When a C atom (in a molecule with no bond to the surface; bonded to 3 H and C; one of 3 alike) of intact adsorbed GaEt3 on amorphous SiO2 with 4.1 Si-CH3 per nm² (coverage 0.69 per nm²) is calculated with HSE06 ΔSCF on r2SCAN+rVV10 geometries (remark: not checked against measurements; one small patch, and a learned potential made the glass), the C 1s core-level shift with respect to C bound to 3 H and one C in gas-phase triethylgallium is -1.19 eV.
When the point defect Rh_Si in 3C-SiC (charge-state-specific ground-state geometry) is calculated with DD-r2SCAN (remark: the spin is unsure; not checked against measurements), the charge-state transition level (−1/0) referenced to the VBM is 2.34 eV, the pressure coefficient of ε(0/-1) − EV is 7 meV/GPa and the d[EC − ε(0/-1)]/dP is -9 meV/GPa.
We ran r²SCAN on an O atom (bonded to 2 Ga and 1 Zn; 3.34 Å from the defect) at an O vacancy (charge 0; the missing O was bonded to 1 Ga and 3 Zn; nearest metals Zn at 1.7 Å, Ga at 1.8 Å, Zn at 2.2 Å, Zn at 3.3 Å and Zn at 3.5 Å) in amorphous InGaZnO4 of low density (5.53 g/cm³) (remark: not checked against measurements; a learned potential made the glass; with the core hole its sign may differ) and found that its initial-state O 1s core-level binding energy shift relative to the O average in the defect-free film is -0.01 eV and its O 1s binding energy shift in the initial-state approximation, relative to the same atom without the defect is -0.14 eV.
We ran transition-state theory on HSE06-D3(BJ)//r2SCAN+rVV10 on the reaction SiH3CH3(g) → SiH2CH3* + H* (dissociative adsorption) at two bonded surface atoms (bare Si and bare Si) on otherwise H-saturated Si(110) (slab model with a 1.25 nm² lateral cell) (remark: r2SCAN+rVV10 missed its lab check on barriers) and found that its log10 of the rate constant in s⁻¹ from the adsorbed state at 800 °C is 10.5 and its log10 of the rate constant in s⁻¹ from the adsorbed state at 1000 °C is 10.8.
We ran one-shot HSE06 on r2SCAN+rVV10 orbitals and geometries on a freestanding (110)-oriented monoclinic HfO2 (P21/c) thin film with a thickness of 8 cation layers (relaxed in-plane lattice parameters, as-cut surface areas, clean surfaces) (remark: not checked against measurements; the k-mesh can miss a band edge) and found that its average ionization potential of the two surfaces is 6.92 eV, its χ (mean of both faces) is 1.49 eV and its calculated band gap (counting any surface states) is 5.43 eV.
When the La-Au compound La2Au (Pnma) (r2SCAN-optimized geometry with lattice parameters b < a < c) is calculated with r2SCAN + SOC + Boltzmann transport with a constant mean free path (remark: not checked against measurements), the orbital MR (B ⊥ I, Bλ = 100 T nm, three-axis average) is 2.8 %, the orbital MR (B ⊥ I, Bλ = 1000 T nm, three-axis average) is 69 %, the three-axis-averaged longitudinal orbital magnetoresistance at Bλ = 100 T·nm is 0.80 % and the three-axis-averaged longitudinal orbital magnetoresistance at Bλ = 1000 T·nm is 12 %.
We ran rev-vdW-DF2 on the band of the rock of CH2 bonded to C and S (mixed with the rock of CH3 bonded to C; one mode per cell) at the reacting site after the step EtSH → SEt* + H* (EtSH dissociates at a bond to H) on clean Cu(111) (computational cell 0.9 nm² in area) (remark: such values missed their lab check in r2SCAN+rVV10; the product may have lower forms) and found that its harm. freq. is 731 cm⁻¹.
We ran rev-vdW-DF2 with HSE06 band edges on In on Al's site in α-Al2O3 (R-3c) (with the pure elements as reservoirs) (remark: not checked against measurements) and found that its defect formation energy at mid-gap is 5.36 eV and its most stable charge state with the Fermi level at midgap is 0.00 e.
We ran r2SCAN+rVV10//rev-vdW-DF2 on the decomposition of adsorbed AlI3 to adsorbed AlI2 and adsorbed I on aluminum-terminated θ-CuAl2(001) with 21.9 preadsorbed copper atoms per square nanometer (slab area 1.46 × 10⁻¹⁴ cm² per cell) (remark: the same calculation in rev-vdW-DF2 missed its lab check on clean surfaces' barriers; the layer has a lower arrangement that the search missed; the surface itself rearranges; the layer rearranges into a lower form than its reference; the layer is metastable; no saddle was found on the path; a reactant or product has no intact minimum; further bonds break past the saddle) and found that its barrier along the proposed path, relative to the gas-phase reactant is -3.90 eV.
We ran optB88-vdW//r2SCAN+rVV10 on the reaction [C11H19O2]* + RuO4 → [C11H19O2]O2RuO2* at a full inhibitor layer of 2,2,6,6-tetramethyl-3,5-heptanedione (enol) (bound by Hthd + NH2* → C11H19O2* + NH3; 1.7 per nm²) on amorphous Si3N4 with 4.3 NH2 and 4.3 NH per nm² (1.16 nm² cell) (remark: not checked against measurements; its edge-sharing tetrahedra may be unusually reactive; one patch of a glass that a learned potential made; the slab has a lower form) and found that its TS energy relative to separated reactants is 0.45 eV and its reaction energy to the adsorbed products, relative to the separated reactants is -0.49 eV.
We ran PBEsol on a single Cu adatom on Al-substituted Ru(0001) (Al in 1/4 of the top layer) (remark: the added element's arrangement is assumed) and found that its nearest Ru neighbor distance in the transition-state geometry of the most favorable hop is 2.38 Å, its transition-state height above the clean surface's topmost atom, for the lowest-barrier hop is 1.76 Å, its Bader charge at the transition state of the lowest-barrier hop is -0.21 e and its adatom spin moment magnitude (Hirshfeld) at the lowest-barrier hopping saddle point is 0.00 μB.
We ran r²SCAN on a Zn atom (bonded to 5 O; 3.68 Å from the defect) at interstitial H (charge -1; as a hydroxyl; nearest metals In at 2.4 Å, Zn at 2.5 Å, Zn at 2.6 Å, Zn at 2.8 Å and Zn at 2.9 Å) in amorphous In-Zn-O with In:Zn = 1:3 (remark: such values missed their lab check; a learned potential made the glass; it may ionize in a larger cell; metals trap two of the electrons, and in HSE06 such forms are almost never as stable as charge +1; includes a lasting rearrangement of the glass) and found that its ⁶⁷Zn NQCC (C_Q) is -13.7 MHz and its electric field gradient asymmetry parameter is 0.38.
We ran transition-state theory on r2SCAN+rVV10 on the reaction Zr-O + NH3 → Zr-NH2 + H-O of one molecule with one Zr-O bond in vitreous ZrO2 (one bond selected for low ETS, r = 2.02 Å, CN(attacked Zr) = 6 O, CN(leaving O) = 3 Zr, θ(Zr–O–Zr) = 130° and 132° relative to the bond) (remark: not checked against measurements; a learned potential made the glass; other bonds change too; includes the molecule's move from another atom, where it may react more easily; the attacked bond doesn't fully break; no tunnelling or back reaction) and found that its log10 of the attempt frequency in s⁻¹ at 25 °C, including the zero-point energy factor is 15.0, its log10 of the attempt frequency in s⁻¹ at 400 °C, including the zero-point energy factor is 13.9 and its log10 of the attempt frequency in s⁻¹ at 900 °C, including the zero-point energy factor is 13.6.
We ran scalar-relativistic CCSD(T) on an isolated neutral Fe–La atom pair (lowest state found, impact parameter b = 0, vs. Ecm) (remark: not checked against measurements; less sure, as one determinant describes the pair poorly) and found that its minimum internuclear distance at a collision energy of 1 eV is 1.717 Å, its minimum internuclear distance at a collision energy of 3 eV is 1.612 Å and its minimum internuclear distance at a collision energy of 10 eV is 1.467 Å.
When a freestanding 3.01-nm-thick (111)-oriented thin film of Rh-Al compound RhAl (Pm-3m) (conduction along [10-1] at 300 K, 35 layers of atoms, each face ending in aluminum) is calculated with r²SCAN (remark: not checked against measurements), the width-normalised Sharvin conductance GSh/W is 14.1 G₀/nm, the ballistic electrical conductance divided by cross-section area is 0.364 ×10¹⁵ S/m², the ballistic conductance per unit area normalised by its bulk value is 0.885 and the CRTA conductivity divided by the bulk value at identical τ is 0.675.
We ran optB88-vdW//rev-vdW-DF2 on the decomposition of surface-bound CH3CH2C(O)CHCHCCHCH to surface-bound CH3CH2C(O)CCHCCHCH and hydrogen adatom on Mo(110) (remark: the same calculation in rev-vdW-DF2 missed its lab check) and found that its activation energy from the adsorbed reactant is 0.36 eV.